Computed values

| Formula | System | Functional | Remark | log10 of the site-normalized net reaction rate in s⁻¹ at 150 °C, with competing channels neglected | log10 of the site-normalized net reaction rate in s⁻¹ at 250 °C, with competing channels neglected | log10 of the site-normalized net reaction rate in s⁻¹ at 350 °C, with competing channels neglected |
|---|---|---|---|---|---|---|
| amorphous HfO₂ film surface with an areal OH density of 6.7/nm² | reaction [CH3S]* + HfCl4 → Cl* + [CH3S]HfCl3 at a full inhibitor layer of methanethiol (bound by MeSH + OH* → CH3S* + H2O; 3.3 per nm²), surface cell area 1.19 nm², p = 10 Pa | transition-state theory on r²SCAN+rVV10 | not checked against measurements; from a constrained structure, not a true saddle; in the adsorbed product the ligand only bridges to the surface; one patch of a glass that a learned potential made; the constraint may raise the top; the products lie above the transition state; with estimated vibrations | 0.2 | 2.7 | 2.8 |